{"compound": "barium vanadium sulfide (BaVS3)", "space_group": "C222_1", "system": "(110)-oriented surface, thickness t = 22.9 Å", "method": "HSE06", "EA [eV]": 3.10}
{"compound": "Fr2KYBr6", "space_group": "Fm-3m", "method": "HSE06", "calculated smallest valence-to-conduction band gap at the same k-point [eV]": 5.283}
{"compound": "AuCuSn2", "space_group": "P-1", "system": "platinum replacing gold (site 1 of 2), substituted fraction x = 1/6", "method": "N12", "average DOS within approximately ±0.4 eV of the Fermi level [states/eV per atom]": 0.345}
{"compound": "HfZrB4", "space_group": "P6/mmm", "method": "r2SCAN+D3(BJ)-ATM", "average DOS within approximately ±0.4 eV of the Fermi level [states/eV per atom]": 0.088}
{"compound": "β-gallium(II) selenide", "system": "palladium replacing gallium, substituted fraction x = 1/16", "method": "r2SCAN+D3(BJ)", "lattice constant a [Å]": 3.777, "avg. dopant–NN distance (4 neighbors) [Å]": 2.436, "ΔV/V (per-atom volumes) [%]": -0.438}
{"compound": "MgCu5O8", "space_group": "I-4m2", "system": "Ag substituting for Cu (4-fold site), 1 in 10", "method": "PET-OMat-S (machine-learned potential)", "remark": "not the ground state", "ΔE_sub [eV]": 1.30}
{"compound": "Pt2PdNi3", "space_group": "P3m1", "method": "EAM (force field)", "average volume per atom [Å³/atom]": 13.1}
{"compound": "AuAgCuIn", "space_group": "P3m1", "system": "(11-20)-oriented surface, thickness t = 7.5 Å", "method": "SOGGA", "remark": "doubtful: it includes the strain energy of another functional's geometry", "surface energy per unit area [J/m2]": 0.81}
{"compound": "aluminium niobate (AlNbO4)", "space_group": "F-43m", "system": "neutral vacant aluminum site, 24-site supercell", "method": "SCAN", "calculated widest gap in the density of states around EF [eV]": 4.881, "calculated energy of the lowest unoccupied state relative to the highest occupied state [eV]": 0.143}
{"compound": "Mg2Rh6C", "space_group": "Fm-3m", "method": "HSE06", "average DOS within approximately ±0.2 eV of the Fermi level [states/eV per atom]": 0.538}
{"compound": "Ga2Al5P4As3", "space_group": "P1", "system": "neutral hydrogen at an interstitial site, pure-element reservoirs, 28-atom supercell", "method": "vdW-DF2", "remark": "doubtful: it includes the strain energy of another functional's geometry", "energy of formation [eV]": 2.26}
{"compound": "ZnBi2O4", "space_group": "C2/m", "system": "(010)-oriented surface, thickness t = 8.5 Å", "method": "PBEsol", "EA [eV]": 3.21}
{"compound": "K2BeO2", "space_group": "P2_1/c", "system": "(010)-oriented surface, thickness t = 11.5 Å", "method": "rev-vdW-DF2", "ionization energy [eV]": 3.53}
{"compound": "AlBNP", "space_group": "R3m", "system": "Cd substituting for Al, 1 in 13", "method": "rVV10", "ΔE_sub [eV]": 3.12}
{"compound": "HfPd2In", "space_group": "P4/mmm", "system": "silver replacing indium, +1.6% biaxial strain in the (001) plane (indexed on the ordered cell), 25% Ag doping", "method": "WC", "average DOS within approximately ±0.4 eV of the Fermi level [states/eV per atom]": 0.585}
{"compound": "HT-TiPtGe", "system": "(010)-oriented surface, thickness t = 5.8 Å", "method": "r2SCAN+SOC", "average DOS within approximately ±0.2 eV of the Fermi level [states/eV per atom]": 0.861}
{"compound": "Cd2OSe", "space_group": "I-42d", "method": "PBEsol", "average volume per atom [Å³/atom]": 21.2}
{"compound": "TiV2Se6", "system": "isolated sheet", "method": "TM", "average DOS within approximately ±0.4 eV of the Fermi level [states/eV per atom]": 0.445, "near-EF spin polarization [%]": 18.96, "highest spin moment of any atom [μ_B]": 0.952}
{"compound": "V2MoPd", "space_group": "P4/mmm", "system": "(110)-oriented surface, thickness t = 8.7 Å", "method": "HSE06", "E_vac − EF [eV]": 4.40}
{"compound": "TiCo2Ni3Al4", "space_group": "P4mm", "system": "lead replacing aluminum (site 3 of 4), substituted fraction x = 1/16", "method": "HSE06", "ΔE_sub [eV]": 2.85}
{"compound": "TaW4N5", "space_group": "P-6m2", "system": "neutral vacant tantalum site, 40-site supercell", "method": "HSEsol", "average DOS within approximately ±0.4 eV of the Fermi level [states/eV per atom]": 0.344}
{"compound": "Ag3In5Sn", "space_group": "Cm", "system": "neutral Ag vacancy (next to 2 Ag, 6 In and 2 Sn), 27-atom cell", "method": "r2SCAN", "average DOS within approximately ±0.4 eV of the Fermi level [states/eV per atom]": 0.389}
{"compound": "Ag9ZnAl2", "space_group": "P4/mmm", "method": "MGGAC", "average DOS within approximately ±0.4 eV of the Fermi level [states/eV per atom]": 0.283}
{"compound": "rock-salt indium monotelluride", "system": "strontium replacing indium, substituted fraction x = 1/16", "method": "LDA", "average DOS within approximately ±0.4 eV of the Fermi level [states/eV per atom]": 0.437}